compound; symmetry; theory; result
Yb4Ni10Ga21 intermetallic; C2/m, No. 12; r²SCAN; "Yb 5d orbital occupancy per atom 2.4; mean energy of the filled ytterbium 5d states measured from the Fermi level -3.71 eV; Yb 4f orbital occupancy per atom 13.6; mean energy of the filled ytterbium 4f states measured from the Fermi level -0.36 eV; Ni 3d orbital occupancy per atom 8.9; mean energy of the filled nickel 3d states measured from the Fermi level -2.09 eV"
BaB2Te2S6; P-1, No. 2; r²SCAN+rVV10; "Ba 5p orbital occupancy per atom 6.0; occupied Ba 5p band center relative to the valence band maximum -12.42 eV; B 2p orbital occupancy per atom 2.3; Te 5s orbital occupancy per atom 1.9; occupied Te 5s band center relative to the valence band maximum -11.28 eV; Te 5p orbital occupancy per atom 3.6"
RbK2NaCl4; Cmcm; r²SCAN+rVV10; "Rb 4p orbital occupancy per atom 6.0; occupied Rb 4p band center relative to the valence band maximum -8.62 eV; K 3p orbital occupancy per atom 6.0; occupied K 3p band center relative to the valence band maximum -10.92 eV; Cl 3p orbital occupancy per atom 5.8; occupied Cl 3p band center relative to the valence band maximum -0.67 eV"
ScGa2Sn; P4/mmm; r²SCAN; "Sc 3d orbital occupancy per atom 2.0; mean energy of the filled scandium 3d states measured from the Fermi level -2.29 eV; Ga 4s orbital occupancy per atom 1.3; mean energy of the filled gallium 4s states measured from the Fermi level -5.97 eV; Ga 4p orbital occupancy per atom 2.1; mean energy of the filled gallium 4p states measured from the Fermi level -3.84 eV"
Ba2AuZn4Ga3 intermetallic; P-4m2, No. 115; r²SCAN; "Ba 5p orbital occupancy per atom 6.0; mean energy of the filled barium 5p states measured from the Fermi level -13.43 eV; Au 5d orbital occupancy per atom 9.8; mean energy of the filled gold 5d states measured from the Fermi level -4.73 eV; Zn 3d orbital occupancy per atom 10; mean energy of the filled zinc 3d states measured from the Fermi level -7.33 eV"
Mg14MnBi; Amm2; r²SCAN; "Mn 3d orbital occupancy per atom 5.6; mean energy of the filled manganese 3d states measured from the Fermi level -3.68 eV; Bi 6s orbital occupancy per atom 1.9; mean energy of the filled bismuth 6s states measured from the Fermi level -11.59 eV; Bi 6p orbital occupancy per atom 4.6; mean energy of the filled bismuth 6p states measured from the Fermi level -3.51 eV"
iron scandium oxide (Fe2Sc2O7); Fd-3m, No. 227; r²SCAN+U; "Fe 3d orbital occupancy per atom 5.6; mean energy of the filled iron 3d states measured from the Fermi level -6.37 eV; Sc 3d orbital occupancy per atom 1.1; mean energy of the filled scandium 3d states measured from the Fermi level -3.61 eV; O 2p orbital occupancy per atom 5.0; mean energy of the filled oxygen 2p states measured from the Fermi level -3.42 eV"
ScCoIn5 intermetallic; P4/mmm, No. 123; r²SCAN; "Sc 3d orbital occupancy per atom 2.0; mean energy of the filled scandium 3d states measured from the Fermi level -1.88 eV; Co 3d orbital occupancy per atom 8.1; mean energy of the filled cobalt 3d states measured from the Fermi level -1.37 eV; In 5s orbital occupancy per atom 1.1; mean energy of the filled indium 5s states measured from the Fermi level -5.97 eV"
C16H20MnN2O18; P-1, No. 2; r²SCAN+U+rVV10; "C 2p orbital occupancy per atom 2.4; occupied C 2p band center relative to the valence band maximum -5.97 eV; O 2p orbital occupancy per atom 4.7; occupied O 2p band center relative to the valence band maximum -5.06 eV"
Er(IO3)3·2H2O; P-1, No. 2; r²SCAN+rVV10; "O 2p orbital occupancy per atom 4.9; occupied O 2p band center relative to the valence band maximum -2.34 eV"
Ca2MnGeO6; P21/c; r²SCAN+U; "Mn 3d orbital occupancy per atom 4.8; occupied Mn 3d band center relative to the valence band maximum -3.77 eV; Ge 4s orbital occupancy per atom 0.5; occupied Ge 4s band center relative to the valence band maximum -7.71 eV; Ge 4p orbital occupancy per atom 0.9; occupied Ge 4p band center relative to the valence band maximum -4.74 eV"
ScIrSb; Pnma; r²SCAN; "Sc 3d orbital occupancy per atom 1.9; mean energy of the filled scandium 3d states measured from the Fermi level -2.19 eV; Ir 5d orbital occupancy per atom 8.3; mean energy of the filled iridium 5d states measured from the Fermi level -2.92 eV; Sb 5s orbital occupancy per atom 1.5; mean energy of the filled antimony 5s states measured from the Fermi level -10.67 eV"
Na2CePa2Se6; C2/m; r²SCAN+rVV10; "Se 4p orbital occupancy per atom 4.6; mean energy of the filled selenium 4p states measured from the Fermi level -3.68 eV"
yttrium scandium cobalt germanide (YScCo2Ge2); P-3m1, No. 164; r²SCAN; "Ge 4s orbital occupancy per atom 1.4; mean energy of the filled germanium 4s states measured from the Fermi level -9.15 eV; Ge 4p orbital occupancy per atom 3.3; mean energy of the filled germanium 4p states measured from the Fermi level -3.05 eV"
Ba2ScO3Cl; P4/nmm, No. 129; r²SCAN; "Cl 3p orbital occupancy per atom 5.8; occupied Cl 3p band center relative to the valence band maximum -2.72 eV"
V15MoFe4 intermetallic; P4/mmm, No. 123; r²SCAN; "V 3d orbital occupancy per atom 4.0; mean energy of the filled vanadium 3d states measured from the Fermi level -1.54 eV; Mo 4d orbital occupancy per atom 5.5; mean energy of the filled molybdenum 4d states measured from the Fermi level -2.30 eV; Fe 3d orbital occupancy per atom 6.8; mean energy of the filled iron 3d states measured from the Fermi level -2.37 eV"
zirconium chromium boride (ZrCrB); P4/nmm, No. 129; r²SCAN; "Zr 4d orbital occupancy per atom 3.0; mean energy of the filled zirconium 4d states measured from the Fermi level -1.81 eV; Cr 3d orbital occupancy per atom 5.1; mean energy of the filled chromium 3d states measured from the Fermi level -2.22 eV; B 2p orbital occupancy per atom 2.6; mean energy of the filled boron 2p states measured from the Fermi level -2.61 eV"
EuGe2O5; C2/c, No. 15; r²SCAN; "Eu 5d orbital occupancy per atom 0.8; mean energy of the filled europium 5d states measured from the Fermi level -6.49 eV; Eu 4f orbital occupancy per atom 6.8; mean energy of the filled europium 4f states measured from the Fermi level -0.23 eV; Ge 4s orbital occupancy per atom 0.6; mean energy of the filled germanium 4s states measured from the Fermi level -11.29 eV"
C2H5ClN6PbS; P21/c, No. 14; r²SCAN+rVV10; "Pb 6s orbital occupancy per atom 1.9; occupied Pb 6s band center relative to the valence band maximum -6.28 eV; Pb 6p orbital occupancy per atom 1.2; occupied Pb 6p band center relative to the valence band maximum -3.32 eV; C 2p orbital occupancy per atom 2.0; occupied C 2p band center relative to the valence band maximum -6.44 eV"
sodium niobium sulfide (NaNbS6); Cc, No. 9; r²SCAN; "Nb 4d orbital occupancy per atom 3.9; S 3p orbital occupancy per atom 4.3; occupied S 3p band center relative to the valence band maximum -3.41 eV"
strontium scandium niobium oxide (Sr3ScNb2O9); P-3m1, No. 164; r²SCAN; "Sc 3d orbital occupancy per atom 1.3; mean energy of the filled scandium 3d states measured from the Fermi level -5.93 eV; Nb 4d orbital occupancy per atom 2.7; mean energy of the filled niobium 4d states measured from the Fermi level -6.60 eV; O 2p orbital occupancy per atom 5.0; mean energy of the filled oxygen 2p states measured from the Fermi level -5.59 eV"
Ba4AuZn; P4/mmm; r²SCAN+rVV10; "Ba 5p orbital occupancy per atom 6.0; mean energy of the filled barium 5p states measured from the Fermi level -14.35 eV; Au 5d orbital occupancy per atom 9.8; mean energy of the filled gold 5d states measured from the Fermi level -4.49 eV; Zn 3d orbital occupancy per atom 10; mean energy of the filled zinc 3d states measured from the Fermi level -7.19 eV"
sodium indium ruthenium oxide (Na4In3RuO8); R-3m, No. 166; r²SCAN; "In 5s orbital occupancy per atom 0.6; occupied In 5s band center relative to the valence band maximum -6.50 eV; In 5p orbital occupancy per atom 0.7; occupied In 5p band center relative to the valence band maximum -4.96 eV; Ru 4d orbital occupancy per atom 6.3; occupied Ru 4d band center relative to the valence band maximum -2.25 eV"
Pd4Cu5As; C2/m; r²SCAN; "As 4p orbital occupancy per atom 3.6; mean energy of the filled arsenic 4p states measured from the Fermi level -5.09 eV"
La3Th2UN6; C2/m; r²SCAN; "La 5d orbital occupancy per atom 1.7; mean energy of the filled lanthanum 5d states measured from the Fermi level -2.21 eV; La 4f orbital occupancy per atom 0.2; mean energy of the filled lanthanum 4f states measured from the Fermi level -2.39 eV; Th 6d orbital occupancy per atom 1.8; mean energy of the filled thorium 6d states measured from the Fermi level -3.16 eV"
erbium antimonide (Er5Sb3); Pnma, No. 62; r²SCAN+rVV10; "Er 5d orbital occupancy per atom 2.2; mean energy of the filled erbium 5d states measured from the Fermi level -2.08 eV; Sb 5s orbital occupancy per atom 1.5; mean energy of the filled antimony 5s states measured from the Fermi level -10.01 eV; Sb 5p orbital occupancy per atom 3.7; mean energy of the filled antimony 5p states measured from the Fermi level -3.26 eV"
RhPd2Pt2; R-3m; r²SCAN; "Rh 4d orbital occupancy per atom 8.1; mean energy of the filled rhodium 4d states measured from the Fermi level -2.81 eV; Pd 4d orbital occupancy per atom 9.3; mean energy of the filled palladium 4d states measured from the Fermi level -2.55 eV; Pt 5d orbital occupancy per atom 8.9; mean energy of the filled platinum 5d states measured from the Fermi level -3.49 eV"
C12H10ClFN2O2; P-1, No. 2; r²SCAN+rVV10; "N 2p orbital occupancy per atom 3.6; occupied N 2p band center relative to the valence band maximum -5.05 eV; Cl 3p orbital occupancy per atom 5.0; occupied Cl 3p band center relative to the valence band maximum -3.42 eV; F 2p orbital occupancy per atom 5.3; occupied F 2p band center relative to the valence band maximum -5.94 eV"
GeSe; Pmmn, No. 59; r²SCAN; "Ge 4s orbital occupancy per atom 1.9; occupied Ge 4s band center relative to the valence band maximum -7.64 eV; Ge 4p orbital occupancy per atom 1.9; Se 4p orbital occupancy per atom 4.3; occupied Se 4p band center relative to the valence band maximum -3.85 eV"
yttrium rhodium oxide (YRh4O8); R-3m, No. 166; r²SCAN; "Y 4d orbital occupancy per atom 1.2; mean energy of the filled yttrium 4d states measured from the Fermi level -4.80 eV; Rh 4d orbital occupancy per atom 7.2; mean energy of the filled rhodium 4d states measured from the Fermi level -2.84 eV; O 2p orbital occupancy per atom 4.8; mean energy of the filled oxygen 2p states measured from the Fermi level -4.62 eV"
Pr11Ni4In9 intermetallic; Cmmm, No. 65; r²SCAN; "In 5p orbital occupancy per atom 2.1; mean energy of the filled indium 5p states measured from the Fermi level -1.78 eV"
TiP2S6; P42/m, No. 84; r²SCAN; "Ti 3d orbital occupancy per atom 2.6; occupied Ti 3d band center relative to the valence band maximum -2.41 eV; P 3p orbital occupancy per atom 2.9; S 3p orbital occupancy per atom 4.5; occupied S 3p band center relative to the valence band maximum -2.70 eV"